[rev-vdW-DF2] bare Ni(111), ordered monolayer of the phosphonic acid C12H27O3P (R-PO(OH)2 → RPO3H* + ½ H2, R = dodecyl), 4.81 molecules per nm², 1 per cell (remark: not checked against measurements): ΔE_rxn per molecule (vs uncoated surface + gas, negative if favourable) = -2.40 eV, SAM formation energy per area vs the unfunctionalized surface and gas-phase precursor (favorable when negative) = -11.5 eV/nm², bare-substrate work function = 5.36 eV
[r2SCAN+rVV10 on rev-vdW-DF2 geometries] (001) face of bare monoclinic ZrO₂, ordered monolayer of the carboxylic acid C7H6O2 (R-COOH → RCOO* + H*, R = phenyl, H* on a surface anion), 2.48 molecules per square nanometre, with 2 in the computational cell (remark: not checked against measurements; the surface may rebuild to a lower form; includes a rearrangement of the surface): ΔE_rxn per molecule (vs uncoated surface + gas, negative if favourable) = -3.04 eV
[r2SCAN+rVV10 on rev-vdW-DF2 geometries] clean wz-ZnO(10-10) surface, ordered monolayer of the thiol C6HF5S (R-SH → RS* + H*, R = pentafluorophenyl, H* on a surface anion), 3.98 molecules per square nanometre, with 2 in the computational cell (remark: not checked against measurements): ΔE_rxn per molecule (vs uncoated surface + gas, negative if favourable) = -2.41 eV
[r2SCAN+rVV10 on rev-vdW-DF2 geometries] hydroxyl-terminated α-Al₂O₃(1-102) (4.1 terminal + 4.1 bridging OH per nm²), ordered monolayer of the silanetriol C12H28O3Si (O-H* + R-Si(OH)3 → O-Si(OH)2R* + H2O, R = dodecyl), 4.11 molecules per square nanometre, with 1 in the computational cell (remark: not checked against measurements; the silanes aren't cross-linked; protons moved, so the layer isn't quite the equation's product): ΔE_rxn per molecule (vs uncoated surface + gas, negative if favourable) = -2.86 eV
[optB88-vdW on rev-vdW-DF2 geometries] bare RuAl(110), ordered monolayer of the alkyne C14H26 (R-C≡CH → RCC* + ½ H2, R = dodecyl), 3.99 molecules per nm², 1 per cell (remark: not checked against measurements; r2SCAN+rVV10's magnetism here may be an artefact): ΔE_rxn per molecule (vs uncoated surface + gas, negative if favourable) = -3.45 eV
[BEEF-vdW on rev-vdW-DF2 geometries] (001) face of bare monoclinic HfO₂, ordered monolayer of the thiol C11H25NS (R-SH → RS* + H*, R = 11-aminoundecyl, H* on a surface anion), 2.53 molecules per square nanometre, with 2 in the computational cell (remark: not checked against measurements; the surface may rebuild to a lower form): ΔE_rxn per molecule (vs uncoated surface + gas, negative if favourable) = -1.86 eV
[BEEF-vdW on rev-vdW-DF2 geometries] bare (100)-oriented ZrN surface, ordered monolayer of the amine C18H39N (R-NH2 → RNH2*, R = octadecyl), 4.77 molecules per square nanometre, with 1 in the computational cell (remark: not checked against measurements): ΔE_rxn per molecule (vs uncoated surface + gas, negative if favourable) = -1.90 eV, bare-substrate work function = 2.71 eV
[optB88-vdW on rev-vdW-DF2 geometries] bare Rh(111), ordered monolayer of the carboxylic acid C13H10O2 (R-COOH → RCOO* + ½ H2, R = biphenyl-4-yl), 4.02 molecules per nm², 2 per cell (remark: not checked against measurements): ΔE_rxn per molecule (vs uncoated surface + gas, negative if favourable) = -1.82 eV
[rev-vdW-DF2] bare Ag(111), ordered monolayer of the phosphonic acid C12H27O3P (R-PO(OH)2 → RPO3* + H2, R = dodecyl), 4.63 molecules per nm², 1 per cell (remark: not checked against measurements): ΔE_rxn per molecule (vs uncoated surface + gas, negative if favourable) = -0.49 eV, SAM formation energy per area vs the unfunctionalized surface and gas-phase precursor (favorable when negative) = -2.3 eV/nm², bare-substrate work function = 4.77 eV
[r2SCAN+rVV10 on rev-vdW-DF2 geometries] bare rutile TiO2(110), ordered monolayer of the phosphonic acid C12H24F3O3P (R-PO(OH)2 → RPO3H* + H*, R = 12,12,12-trifluorododecyl, H* on a surface anion), 3.49 molecules per nm², 2 per cell (remark: not checked against measurements; sensitive to the slab's thickness; protons moved, so the layer isn't quite the equation's product): ΔE_rxn per molecule (vs uncoated surface + gas, negative if favourable) = -3.59 eV
[r2SCAN+rVV10 on rev-vdW-DF2 geometries] unmodified copper (110), ordered monolayer of the carboxylic acid C19H38O2 (R-COOH → RCOO* + ½ H2, R = octadecyl), 4.46 molecules per square nanometre, with 2 in the computational cell (remark: not checked against measurements; a thicker slab binds a little more weakly): ΔE_rxn per molecule (vs uncoated surface + gas, negative if favourable) = -2.90 eV
[rev-vdW-DF2] H-terminated diamond(111), with one H on each top C atom, ordered monolayer of the alkene C14H28 (C-H* + R-CH=CH2 → C-CH2CH2R*, R = dodecyl), 4.56 molecules per square nanometre, with 1 in the computational cell (remark: not checked against measurements): ΔE_rxn per molecule (vs uncoated surface + gas, negative if favourable) = -1.32 eV, SAM formation energy per area vs the unfunctionalized surface and gas-phase precursor (favorable when negative) = -6.0 eV/nm²
[optB88-vdW on rev-vdW-DF2 geometries] bare MgO(100), ordered monolayer of the sulfonic acid C4H10O3S (R-SO3H → RSO3* + H*, R = butyl, H* on a surface anion), 4.55 molecules per nm², 2 per cell (remark: not checked against measurements): ΔE_rxn per molecule (vs uncoated surface + gas, negative if favourable) = -2.48 eV
[optB88-vdW on rev-vdW-DF2 geometries] adsorbate-free rutile-type GeO₂(110), ordered monolayer of the thiol C18H38S (R-SH → RS* + H*, R = octadecyl, H* on a surface anion), 2.8 molecules per square nanometre, with 1 in the computational cell (remark: not checked against measurements; sensitive to the slab's thickness): ΔE_rxn per molecule (vs uncoated surface + gas, negative if favourable) = -3.58 eV
[r2SCAN+rVV10 on rev-vdW-DF2 geometries] unmodified titanium (0001), ordered monolayer of the amine C18H39N (R-NH2 → RNH2*, R = octadecyl), 3.85 molecules per square nanometre, with 2 in the computational cell (remark: not checked against measurements; r2SCAN+rVV10's magnetism here may be an artefact; without spin, though the layer may be magnetic): ΔE_rxn per molecule (vs uncoated surface + gas, negative if favourable) = -2.78 eV
[BEEF-vdW on rev-vdW-DF2 geometries] bare (110)-oriented RuO₂ surface, ordered monolayer of the sulfonic acid C12H26O3S (R-SO3H → RSO3* + H*, R = dodecyl, H* on a surface anion), 3.4 molecules per square nanometre, with 2 in the computational cell (remark: not checked against measurements; r2SCAN+rVV10's magnetism here may be an artefact; without spin, though the layer may be magnetic): ΔE_rxn per molecule (vs uncoated surface + gas, negative if favourable) = -2.77 eV
[rev-vdW-DF2] bare tetragonal SrTiO3(001), TiO2-ended, ordered monolayer of the amine C4H11N (R-NH2 → RNH2*, R = butyl), 3.3 molecules per square nanometre, with 1 in the computational cell (remark: not checked against measurements): ΔE_rxn per molecule (vs uncoated surface + gas, negative if favourable) = -1.44 eV, SAM formation energy per area vs the unfunctionalized surface and gas-phase precursor (favorable when negative) = -4.8 eV/nm²
[BEEF-vdW on rev-vdW-DF2 geometries] bare Ir(111), ordered monolayer of the phosphonic acid C11H26NO3P (R-PO(OH)2 → RPO3H* + ½ H2, R = 11-aminoundecyl), 5.24 molecules per nm², 1 per cell (remark: not checked against measurements; a thicker slab probably binds a little more strongly): ΔE_rxn per molecule (vs uncoated surface + gas, negative if favourable) = -1.12 eV
[BEEF-vdW on rev-vdW-DF2 geometries] H–Ge(111) (one H on each surface Ge), ordered monolayer of the alkyne C14H26 (Ge-H* + R-C≡CH → Ge-CH=CHR*, R = dodecyl), 3.61 molecules per square nanometre, with 1 in the computational cell (remark: not checked against measurements): ΔE_rxn per molecule (vs uncoated surface + gas, negative if favourable) = -2.47 eV
[rev-vdW-DF2] bare (0001) surface of θ-TaN ending in an Ta layer, ordered monolayer of the thiol C6H6S (R-SH → RS* + ½ H2, R = phenyl), 3.84 molecules per square nanometre, with 2 in the computational cell (remark: not checked against measurements; the uncoated surface has a lower, rebuilt form; a ring has leant over, and binds through its carbons): ΔE_rxn per molecule (vs uncoated surface + gas, negative if favourable) = -3.83 eV, SAM formation energy per area vs the unfunctionalized surface and gas-phase precursor (favorable when negative) = -14.7 eV/nm²
[r2SCAN+rVV10 on rev-vdW-DF2 geometries] unmodified ruthenium (10-10), ordered monolayer of the amine C6H7N (R-NH2 → RNH2*, R = phenyl), 4.36 molecules per square nanometre, with 2 in the computational cell (remark: not checked against measurements): ΔE_rxn per molecule (vs uncoated surface + gas, negative if favourable) = -1.51 eV, bare-substrate work function = 4.85 eV
[BEEF-vdW on rev-vdW-DF2 geometries] unmodified tantalum (110), ordered monolayer of the thiol C12H23F3S (R-SH → RS* + ½ H2, R = 12,12,12-trifluorododecyl), 4.35 molecules per square nanometre, with 1 in the computational cell (remark: not checked against measurements): ΔE_rxn per molecule (vs uncoated surface + gas, negative if favourable) = -3.36 eV, bare-substrate work function = 5.01 eV
[optB88-vdW on rev-vdW-DF2 geometries] bare Re(0001), ordered monolayer of the carboxylic acid C7H6O2 (R-COOH → RCOO* + ½ H2, R = phenyl), 5.08 molecules per nm², 2 per cell (remark: not checked against measurements): ΔE_rxn per molecule (vs uncoated surface + gas, negative if favourable) = -2.06 eV
[BEEF-vdW on rev-vdW-DF2 geometries] adsorbate-free rutile-type SnO₂(110), ordered monolayer of the phosphonic acid C2H7O3P (R-PO(OH)2 → RPO3H* + H*, R = ethyl, H* on a surface anion), 2.33 molecules per square nanometre, with 1 in the computational cell (remark: not checked against measurements; sensitive to the slab's thickness; protons moved, so the layer isn't quite the equation's product): ΔE_rxn per molecule (vs uncoated surface + gas, negative if favourable) = -3.18 eV
[rev-vdW-DF2] bare NiAl(110), ordered monolayer of the thiol C11H22S (R-SH → RS* + ½ H2, R = undec-10-enyl), 3.46 molecules per nm², 2 per cell (remark: not checked against measurements): ΔE_rxn per molecule (vs uncoated surface + gas, negative if favourable) = -1.97 eV, SAM formation energy per area vs the unfunctionalized surface and gas-phase precursor (favorable when negative) = -6.8 eV/nm², bare-substrate work function = 4.92 eV
[BEEF-vdW on rev-vdW-DF2 geometries] unmodified platinum (111), ordered monolayer of the carboxylic acid C11H5F17O2 (R-COOH → RCOO* + ½ H2, R = 1H,1H,2H,2H-perfluorodecyl), 3 molecules per square nanometre, with 1 in the computational cell (remark: not checked against measurements): ΔE_rxn per molecule (vs uncoated surface + gas, negative if favourable) = -0.74 eV, bare-substrate work function = 5.92 eV
[r2SCAN+rVV10 on rev-vdW-DF2 geometries] unmodified tungsten (110), ordered monolayer of the carboxylic acid C12H24O2 (R-COOH → RCOO* + ½ H2, R = undecyl), 4.04 molecules per square nanometre, with 2 in the computational cell (remark: not checked against measurements; a carboxylate has bent over, and binds through its carbon too): ΔE_rxn per molecule (vs uncoated surface + gas, negative if favourable) = -3.12 eV
[r2SCAN+rVV10 on rev-vdW-DF2 geometries] bare (10-10)-oriented AlN surface, ordered monolayer of the sulfonic acid C12H26O3S (R-SO3H → RSO3* + H*, R = dodecyl, H* on a surface anion), 4.32 molecules per square nanometre, with 2 in the computational cell (remark: not checked against measurements): ΔE_rxn per molecule (vs uncoated surface + gas, negative if favourable) = -5.55 eV
[r2SCAN+rVV10 on rev-vdW-DF2 geometries] unmodified cobalt (0001), ordered monolayer of the sulfonic acid C10H5F17O3S (R-SO3H → RSO3* + ½ H2, R = 1H,1H,2H,2H-perfluorodecyl), 3.81 molecules per square nanometre, with 2 in the computational cell (remark: not checked against measurements): ΔE_rxn per molecule (vs uncoated surface + gas, negative if favourable) = -2.46 eV, bare-substrate work function = 5.12 eV
[optB88-vdW on rev-vdW-DF2 geometries] bare (10-10)-oriented GaN surface, ordered monolayer of the thiol C7H8S (R-SH → RS* + H*, R = benzyl, H* on a surface anion), 4.06 molecules per square nanometre, with 2 in the computational cell (remark: not checked against measurements): ΔE_rxn per molecule (vs uncoated surface + gas, negative if favourable) = -3.30 eV
[rev-vdW-DF2] bare WC(0001), ending in W, ordered monolayer of the thiol C12H26S (R-SH → RS* + ½ H2, R = dodecyl), 4.55 molecules per square nanometre, with 1 in the computational cell (remark: not checked against measurements): ΔE_rxn per molecule (vs uncoated surface + gas, negative if favourable) = -3.46 eV, SAM formation energy per area vs the unfunctionalized surface and gas-phase precursor (favorable when negative) = -15.7 eV/nm², bare-substrate work function = 5.12 eV
[optB88-vdW on rev-vdW-DF2 geometries] bare CoSi2(111), ending in a Si-Co-Si trilayer, ordered monolayer of the thiol C12H26S (R-SH → RS* + ½ H2, R = dodecyl), 5.47 molecules per square nanometre, with 2 in the computational cell (remark: not checked against measurements): ΔE_rxn per molecule (vs uncoated surface + gas, negative if favourable) = -1.55 eV